{"compound": "Mn at the (11-22)[1-100] symmetric tilt grain boundary in hcp Ru", "system": "substituting on the most open Ru site, one solute atom per 0.95 nm²", "method": "DFT-r2SCAN", "remark": "this method missed its lab check", "solute binding energy relative to a substitutional site in bulk Ru, negative if bound [eV]": -0.18}